Simulation summary

Crystal; Symmetry; System; Method; Remark; Result; experimental value
CaNi4In2Sn; R-3m; -; r²SCAN; -; density of states within about 0.2 eV of the Fermi level 0.494 states/eV per atom; -
In6IrO12; R-3; +1% uniaxial strain along [0001]; N12; -; volume 12.2 Å³ per atom; -
GeAt2; P6_3mc; -; r2SCAN+rVV10; -; mean electron effective mass 0.18 electron masses; -
theta-aluminum(III) oxide; -; +3.38% shear strain between [100] and [010]; HSE06; -; "calculated smallest direct gap 6.868 eV; hole mass (harmonic mean over directions) 4.287 m_e; energy relative to the unstrained cell 4.389 meV/atom; shear stress 4.470 GPa"; unstrained Al2O3 (α, R-3c): band gap 8.7 eV (single crystal)
Ni2Pd2CoFe5; P4/mmm; +2% biaxial strain in the (001) plane; HISS; -; net magnetic moment 2.04 μB per atom; -
Mo4FeCr7V2Ta2; I-42m; -; SevenNet-l3i5 (machine-learned potential); without LO-TO splitting; highest zone-center phonon frequency 311 cm⁻¹; -
Mn2FeAs; F-43m; -; PBEsol; -; formation energy -0.13 eV per atom; -
Sc4Cu2AsPSe4; C222; -; PBEsol; -; volume 24.4 Å³ per atom; -
Li8SF6; R-3; -; PET-MAD-S 1.6+D3(BJ) (machine-learned potential); without LO-TO splitting; highest zone-center phonon frequency 585 cm⁻¹; -
Zn6Mg2Cs2As3P3; Fmm2; Fmm2 order with 57% unlike pairs; HSE06; -; "density 4.537 g/cm³; mean distance to the nearest neighbour 2.651 Å; lattice constant a 8.316 Å; lattice constant b 8.500 Å; lattice constant c 21.21 Å"; -
Co3Ir4V; I4/mmm; -; PBEsol; -; lowest optical phonon at the zone centre (negative if imaginary) 100.3 cm⁻¹; -
Ni2NbTaSi2; Pmn2_1; -; HSE06; -; volume 13.3 Å³ per atom; -
GeSi2O6; C222; +1.6% biaxial strain in the (001) plane; mBJ; doubtful; hole mass (harmonic mean over directions) 4.118 m_e; -
AgRb4H5; R-3m; -; PBEsol; -; mean electron effective mass 0.40 electron masses; -
CrZrSb; Pnma; -; AM05; -; calculated band gap 0.00 eV; -
6H-ZnS; P63mc; -3% uniaxial strain along [11-20]; HSE06; doubtful: the cell may not be fully relaxed; "lattice constant a 3.842 Å; lattice constant c 18.93 Å; density 4.106 g/cm³; mean transverse strain 1.043 %"; unstrained ZnS (6H, P63mc): a = 3.82, c = 18.71 Å, density 4.099 g/cm³